Computed values

Au2In3Ag in R3m / DFT (PBEsol) / bulk elastic modulus: 83 GPa
ordered Cd0.5Hg0.5S0.875Se0.125 in P3m1, trigonal / Stillinger-Weber (force field) / average volume per atom: 25.3 Å^3/atom
wurtzite BP, -3.6% uniaxial strain along [0001], other dimensions held / DFT (PBEsol) / computed bandgap energy: 0.76 eV [lab value: unstrained BP (zinc blende, F-43m): band gap 2.0 eV]
HfPSe in Immm, orthorhombic / hybrid DFT (HSE06) / E_f: -1.24 eV/atom
RbNaLiAs in R3m / DFT (r2SCAN) / computed bandgap energy: 0.27 eV
ordered Cd0.25Zn0.75Te in P-43m, cubic / DFT (r2SCAN) (remark: without LO-TO splitting) / ω_max(Γ): 173 cm⁻¹
ordered AgIn0.5Ga0.5Te0.5Se1.5 in P1, triclinic / HISS / computed bandgap energy: 1.60 eV
ordered Ba0.5Sr0.25Ca0.25S in P2/m, monoclinic, +1.5% uniaxial strain along [100] / DFT (r2SCAN) / total energy per atom referenced to zero strain: 1.343 meV/atom / uniaxial stress (tension positive): 0.991 GPa
AsBaMn2N in I4mm, tetragonal / SevenNet-0 (machine-learned potential) / E_f: -0.52 eV/atom
Al3IrRh2 in Cmmm, orthorhombic / DFT (PBEsol) / E_f: -1.04 eV/atom
Al3BPSb3 in R3m, rhombohedral / DFT-LDA / average DOS within approximately ±0.2 eV of the Fermi level: 0.084 states/eV per atom
CoCu2In2 in P3m1, trigonal, at 8 GPa / PBEsol+SOC (remark: doubtful) / total magnetic moment per atom: 0.01 μ_B/atom
Ga4ScV2 in I4/mmm, tetragonal / DFT (r2SCAN) / resistivity ρ at 300 K: 28.6 uOhm cm
WRh in Pmma, +1.2% biaxial strain in the (010) plane / DFT (PBEsol) / average DOS within approximately ±0.2 eV of the Fermi level: 0.725 states/eV per atom / mean carrier speed at the Fermi energy: 5.273 10⁵ m/s / total energy per atom referenced to zero strain: 8.689 meV/atom / average in-plane stress (tensile positive): 8.035 GPa
Al3Cu2Y in P6/mmm, hexagonal, +1.5% shear strain between [0001] and [11-20] / DFT (r2SCAN) / average DOS within approximately ±0.2 eV of the Fermi level: 0.235 states/eV per atom / total energy per atom referenced to zero strain: 1.012 meV/atom / σ_shear: 1.310 GPa
Al4C4Si in P63mc, hexagonal, +2.25% uniaxial strain along [11-20], other dimensions held / DFT (PBEsol) / ε_s: 16.4
In2RbSe4Tl in P-6m2, hexagonal / revPBE0 / computed bandgap energy: 1.99 eV
white tin (Sn), -2% biaxial strain in the (110) plane / DFT (r2SCAN) / lowest Γ-point phonon frequency excluding acoustic modes (imaginary reported as negative): 47.34 cm⁻¹ / λ_e-ph: 0.693 / electronic mean free path ℓ at 300 K: 9.903 nm [lab value: unstrained Sn (I41/amd): electron–phonon coupling constant 0.6 (by McMillan's formula)]
ordered Hg0.2Zn0.8Te0.8S0.2 in I-4, tetragonal / DFT (r2SCAN) / E_f: -0.54 eV/atom
GeO4Zr in Cmmm, orthorhombic, +1.6% biaxial strain in the (010) plane / DFT (r2SCAN) / total energy per atom referenced to zero strain: 10.97 meV/atom / average in-plane stress (tensile positive): 10.01 GPa
AlNb2W in P4/mmm, tetragonal / PBEsol+DMFT / largest long-lived d-shell local moment in the paramagnetic state: 0.124 μ_B / largest instantaneous d-electron local moment: 1.733 μ_B / quasiparticle mass renormalization: 1.085
chalcopyrite GeSb2Zn / revPBE0 / computed bandgap energy: 1.00 eV
MoRuV2 in Fm-3m, cubic / PET-OMat-S (machine-learned potential) / average volume per atom: 14.0 Å^3/atom
AlAsGaN in Pmc21, orthorhombic / r2SCAN+rVV10 / computed bandgap energy: 0.28 eV